We ran DFT-r2SCAN on Pb4CmF11 (R3m) and found that its N_V (300 K) is 5.2e+20 cm^-3, its spacing between the uppermost valence band and the next one of like spin is 0.08 eV and its ΔE to VB top of opposite spin is 0.21 eV.
When orthorhombic MoSc3B7 (Cmcm, #63) is calculated with DFT-r2SCAN, the 3d-projected local density of states at the Fermi level per eV per scandium atom is 0.22, the 4d-projected local density of states at the Fermi level per eV per molybdenum atom is 0.36 and the 2p-projected local density of states at the Fermi level per eV per boron atom is 0.058.
We ran DFT-r2SCAN on hexagonal AlScY (P-62m, #189) and found that its EFG tensor eigenvalue V_zz for Y is 2.82 ×10²¹ V/m², its electric field gradient asymmetry η at the yttrium nucleus is 0.99, its EFG tensor eigenvalue V_zz for Sc is -1.48 ×10²¹ V/m², its electric field gradient asymmetry η at the scandium nucleus is 0.24, its absolute value of eQV_zz/h at the scandium nucleus is 7.90 MHz and its frequency of the uppermost Sc NQR line is 1.68 MHz.
When RbPbNpCl6 (P-31c) is calculated with r2SCAN+U, the Np 5f orbital occupancy per atom is 4.2, the occupied Np 5f band centre relative to the VBM is -0.27 eV, the Cl 3p orbital occupancy per atom is 5.5 and the occupied Cl 3p band centre relative to the VBM is -3.13 eV.